{"compound": "tetragonal LiEu2", "space_group": "I4/mmm", "method": "DFT-r2SCAN", "Bader partial charge averaged over Eu sites [e]": -0.24}
{"compound": "tetragonal LaCoPdAs2", "space_group": "P4/nmm", "method": "DFT-r2SCAN", "calculated VBM–CBM gap [eV]": 0.00}
{"compound": "YRh2Pt3", "space_group": "Cmmm", "method": "DFT-r2SCAN", "interband contribution to ε2 at 0.5 eV": 102, "interband contribution to ε2 at 0.75 eV": 74, "interband contribution to ε2 at 1 eV": 67, "interband contribution to ε2 at 1.25 eV": 38, "interband contribution to ε2 at 1.5 eV": 32, "interband contribution to ε2 at 2 eV": 21}
{"compound": "triclinic C15H10N2OS", "space_group": "P-1", "method": "r2SCAN+rVV10", "effective mass mn* for electrons 8° away from [1−10] [mₑ]": 13, "effective mass mn* for electrons 6° away from [110] [mₑ]": 31}
{"compound": "CaFe2Ge3", "space_group": "Cmcm", "method": "DFT-r2SCAN", "average on-site plus induced spin moment μs per Fe [μB]": 2.01}
{"compound": "monoclinic Ca2GdTaO6", "space_group": "Pc", "method": "DFT-r2SCAN", "effective hole mass along a direction tilted 9° from the normal to the a–b plane [mₑ]": 4.9, "hole effective mass along the b axis [mₑ]": 8.0, "hole effective mass mh* at 9° from [100] [mₑ]": 11}
{"compound": "orthorhombic ZrPTe", "space_group": "Immm", "method": "DFT-r2SCAN", "interband contribution to ε2 at 3 eV": 14, "interband contribution to ε2 at 5 eV": 9.5}
{"compound": "monoclinic Ni3RuB2", "space_group": "C2/m", "method": "DFT-r2SCAN", "CIELAB lightness L*": 77, "redness (a*)": 3, "CIELAB b*": 8, "metric chroma C*ab": 9}
{"compound": "tetragonal La5Mg4Ag4", "space_group": "I4/m", "method": "DFT-r2SCAN", "ρλ product along the least favorable axis [×10⁻¹⁶ Ω m²]": 25.5}
{"compound": "johannsenite (CaMnSi2O6)", "method": "r2SCAN+U", "mean atoms-in-molecules (AIM) basin volume for Ca [Å3]": 11.9, "mean atoms-in-molecules (AIM) basin volume for Mn [Å3]": 9.5, "mean atoms-in-molecules (AIM) basin volume for Si [Å3]": 2.8, "mean atoms-in-molecules (AIM) basin volume for O [Å3]": 14.8}
{"compound": "La6CoCl10", "space_group": "P-1", "method": "r2SCAN+rVV10", "minimum lanthanum–cobalt bond distance d_min [Å]": 2.53, "minimum lanthanum–chlorine bond distance d_min [Å]": 2.85}
{"compound": "Zr3PtC", "space_group": "Cmcm", "method": "DFT-r2SCAN", "absorption cross section per unit volume of a small sphere in water from 400 to 700 nm [μm²/μm³]": 19, "absorption cross section per unit volume of a small sphere in water from 700 to 1350 nm [μm²/μm³]": 4.8}
{"compound": "monoclinic C8H7N3OS", "space_group": "P2_1/c", "method": "r2SCAN+rVV10", "calculated min. direct gap [eV]": 2.63}
{"compound": "Na5CoO2S", "space_group": "P4/mmm", "method": "DFT-r2SCAN", "magnitude of e²qQ/h at the O site [MHz]": 0.438, "highest ν_NQR(O) [MHz]": 0.131, "main component Vzz of the EFG tensor at S [×10²¹ V/m²]": 0.115, "ηQ(S)": 0.00, "magnitude of e²qQ/h at the S site [MHz]": 0.193, "highest ν_NQR(S) [MHz]": 0.097}
{"compound": "trigonal Pt2TeS6", "space_group": "P-31m", "method": "r2SCAN+rVV10", "5d-projected local density of states at the Fermi level per eV per platinum atom": 0.087, "5s-projected local density of states at the Fermi level per eV per tellurium atom": 0.031, "5p-projected local density of states at the Fermi level per eV per tellurium atom": 0.017, "3p-projected local density of states at the Fermi level per eV per sulfur atom": 0.068}
{"compound": "tetragonal Zr5In4Ga", "space_group": "P4/mmm", "method": "DFT-r2SCAN", "interband contribution to ε2 at 0.5 eV": 53, "interband contribution to ε2 at 0.75 eV": 18, "interband contribution to ε2 at 1 eV": 16, "interband contribution to ε2 at 1.25 eV": 24, "interband contribution to ε2 at 1.5 eV": 20, "interband contribution to ε2 at 2 eV": 17}
{"compound": "orthorhombic Ba2BiAs2", "space_group": "Cmmm", "method": "r2SCAN+rVV10", "remark": "elastically unstable", "C11 [GPa]": 72.3, "C12 [GPa]": 27.8, "C13 [GPa]": 28.8, "C22 [GPa]": 77.8, "C23 [GPa]": 30.1, "C33 [GPa]": 63.1}
{"compound": "orthorhombic YbPdSn", "space_group": "Pnma", "method": "DFT-r2SCAN", "B0 [GPa]": 84}
{"compound": "tetragonal Y4MgZn5", "space_group": "P4/mmm", "method": "DFT-r2SCAN", "ΔEf [eV atom⁻¹]": -0.32}
{"compound": "orthorhombic Na2CoTiF8", "space_group": "Cmmm", "method": "r2SCAN+U", "ΔEf [eV atom⁻¹]": -3.11}
{"compound": "cubic MgTiNiPt", "space_group": "F-43m", "method": "DFT-r2SCAN", "net magnetic moment μ [μB per atom]": 0.00}
{"compound": "orthorhombic K2NaMgBr5", "space_group": "Cmc2_1", "method": "r2SCAN+rVV10 shifted to the HSE06 gap", "zero-frequency electronic refractive index": 1.71, "electronic part of the relative permittivity (εel)": 2.92, "refractive index at 589 nm": 1.74, "Δn(λ → ∞)": 0.015, "birefringence at 589 nm": 0.017, "Abbe's number": 37}
{"compound": "orthorhombic Ba2CaBi2", "space_group": "Ibam", "method": "r2SCAN shifted to the HSE06 gap + SOC", "zero-frequency electronic refractive index": 3.04, "electronic part of the relative permittivity (εel)": 9.23, "refractive index at 589 nm": 3.61, "Δn(λ → ∞)": 0.144, "birefringence at 589 nm": 0.781, "direct optical absorption onset E_onset at 1 μm⁻¹ [eV]": 0.91}
{"compound": "hexagonal DyMgIn", "space_group": "P-62m", "method": "DFT-r2SCAN", "ΔEf [eV atom⁻¹]": -0.51}